Calculated properties

Compound; Symmetry; System; Theory; Remark; Result
InGa3As4; Cm; +0.8% biaxial strain in the (100) plane; PET-OMat-S+D3(BJ) (machine-learned potential); -; "E_strain 1.319 meV per atom; direction-averaged in-plane stress σip (positive for tension) 1.073 GPa"
La2YAl3O9; Cmmm; (001)-plane biaxial strain: +2.4%; PBEsol; -; "E_strain 14.01 meV per atom; direction-averaged in-plane stress σip (positive for tension) 8.843 GPa"
baddeleyite (zirconia); -; uniaxially strained by +2.4% along [100], zero transverse strain; SevenNet-l3i5 (machine-learned potential); -; "E_strain 6.408 meV per atom; uniaxial stress σ (positive in tension) 7.013 GPa"
ordered Hf0.75Ti0.25C; Pmmm; (001) biaxial strain, ε∥ = +2%, ε⊥ = 0; PET-OMAD-S (machine-learned potential); -; "E_strain 16.37 meV per atom; direction-averaged in-plane stress σip (positive for tension) 10.62 GPa"
ordered Cd0.8Hg0.2S0.4Te0.6; Cm; (100)-plane biaxial strain: +1%; MACE-MPA-0 (machine-learned potential); -; "E_strain 1.176 meV per atom; direction-averaged in-plane stress σip (positive for tension) 0.583 GPa"
Se5Te; C2; (010)-plane biaxial strain: +1.5%; LDA; -; "E_strain 2.941 meV per atom; direction-averaged in-plane stress σip (positive for tension) 1.251 GPa"
tausonite (strontium titanate); -; (111)-plane biaxial strain: +0.75%; rigid-ion Morse (force field); -; "E_strain 1.575 meV per atom; direction-averaged in-plane stress σip (positive for tension) 2.751 GPa"
ordered AlIn0.5Ga0.5O3; R3; (0001) biaxial strain, ε∥ = +2%, ε⊥ = 0; PBE; -; "E_strain 11.82 meV per atom; direction-averaged in-plane stress σip (positive for tension) 9.496 GPa"
Au3Ag2In2Sn2; Imm2; (100) biaxial strain, ε∥ = -2.25%, ε⊥ = 0; SevenNet-0 (machine-learned potential); -; "E_strain 10.19 meV per atom; direction-averaged in-plane stress σip (positive for tension) -3.224 GPa"
SrMg2Bi2; P-3m1; under uniaxial strain of +1.2% in the [11-20] direction; PBEsol; -; "E_strain 0.717 meV per atom; uniaxial stress σ (positive in tension) 0.672 GPa"
WSSe; -; two-dimensional crystal, isotropic in-plane strain of +1%; PET-OMat-S (machine-learned potential); -; "E_strain 2.858 meV per atom; avg. in-plane σ2D (tension > 0) 1.470 N/m"
Sn2GeTe3; P-3m1; (11-20)-plane biaxial strain: +2%; r²SCAN; doubtful; E_strain 7.427 meV per atom
2H-tungsten ditelluride; -; under uniaxial strain of +1.5% in the [1-100] direction; rev-vdW-DF2; -; "E_strain 2.195 meV per atom; uniaxial stress σ (positive in tension) 1.749 GPa"
CrFe3O6; R3; (0001)-plane biaxial strain: -1%; rigid-ion Morse (force field); -; "E_strain 2.455 meV per atom; direction-averaged in-plane stress σip (positive for tension) -4.140 GPa"
TiSi2O6; C2; (001)-plane biaxial strain: -0.8%; PBEsol; -; "E_strain 0.610 meV per atom; direction-averaged in-plane stress σip (positive for tension) -0.431 GPa"
Ag2In4Sn; I4mm; +0.8% biaxial strain in the (100) plane; SevenNet-0 (machine-learned potential); -; "E_strain 0.068 meV per atom; direction-averaged in-plane stress σip (positive for tension) 0.061 GPa"
B2 MgAu; -; (111)-plane biaxial strain: -1.5%; EAM (force field); -; "E_strain 5.770 meV per atom; direction-averaged in-plane stress σip (positive for tension) -3.300 GPa"
IrNiGeSi; Pmn21; strained +1.5% in shear between [010] and [001]; MACE-MPA-0 (machine-learned potential); -; "E_strain 1.070 meV per atom; tangential stress 1.612 GPa"
ordered Ge1.5Si1.5N4; C2; (010) biaxial strain, ε∥ = +2%, ε⊥ = 0; SevenNet-l3i5 (machine-learned potential); -; "E_strain 12.12 meV per atom; direction-averaged in-plane stress σip (positive for tension) 8.839 GPa"
ordered MgIn0.5Al1.5O4; Cm; (100)-plane biaxial strain: -0.8%; PET-OMAD-S+D3(BJ) (machine-learned potential); -; "E_strain 1.408 meV per atom; direction-averaged in-plane stress σip (positive for tension) -2.803 GPa"
A-type lutetium oxide; -; (0001)-plane biaxial strain: +1.5%; PET-OMat-S (machine-learned potential); -; "E_strain 5.214 meV per atom; direction-averaged in-plane stress σip (positive for tension) 4.283 GPa"
ordered Ge0.375Si0.625; Cmm2; under uniaxial strain of +1.6% in the [010] direction; AM05; -; "E_strain 2.395 meV per atom; uniaxial stress σ (positive in tension) 2.258 GPa"
WMo3SSe7; -; sheet, +1% biaxial strain in its plane; r²SCAN; -; "E_strain 2.668 meV per atom; avg. in-plane σ2D (tension > 0) 1.450 N/m"
InGa5P6; Cm; +2.4% shear strain between [100] and [001]; MACE-MPA-0+D3(BJ) (machine-learned potential); -; "E_strain 1.327 meV per atom; tangential stress 0.831 GPa"